Computed values

compound, space group, theory, computed electronic band gap [eV]
Cs3VO4, Pnma, r2SCAN, 4.2
ZrCu2P2, Cmcm, HSE06, 0.0